DFT results

- tetragonal PdO (P42/mmc, #131), neutral H interstitial (H(i)), 32-atom supercell, O-rich conditions: r²SCAN defect formation enthalpy ΔH_f 0.38 eV
- FeAl3(001) surface (P42/mnm, #136), d_slab = 6.3 Å: r²SCAN surface energy per unit area 2.27 J m-2
- LiSrAs (Pnma, #62): PET-OMAD-S (machine-learned potential) Hill-averaged shear modulus G_H 27.73 GPa, aggregate Young's modulus Y (VRH) 67.18 GPa, Poisson's ratio (Hill) 0.211, longitudinal acoustic velocity (polycrystalline average) 4.265 km/s, v_t (polycrystal) 2.580 km/s, θ_D from elastic constants 300.7 K
- Ba5Nb4O15 (P-3m1), Na substituting for Ba (site 3 of 3), 1 in 5: r²SCAN energy of substitution 5.62 eV
- NpOSe (P4/nmm), S substituting for Se, 1 in 8: HSE06 cell spin magnetic moment 24.02 μ_B, largest atomic spin magnetic moment 2.792 μ_B
- Ba2CuO4 (I4/mmm), Au substituting for Cu, 1 in 5: GGA-PBEsol N(E) within ~0.4 eV of E_F 0.619 states/eV per atom
- Cd3Zn2S3Se2 (Imm2, #44): r²SCAN length of lattice vector a 4.056 Å, lattice constant b 4.078 Å, unit-cell edge length c 29.24 Å
- SnSSe (P2/m, #10), atomically thin sheet, 2-layer: rev-vdW-DF2 E_vac − E_CBM 5.53 eV